{"formula": "H-transfer step from adsorbed SiH(CH3)3 to the Ru(0001) surface, SiH(CH3)3* → Si(CH3)3* + H*", "xc": "rev-vdW-DF2", "remark": "not checked against measurements", "surface reaction energy ΔE, each adsorbate in its own cell [eV]": -1.41}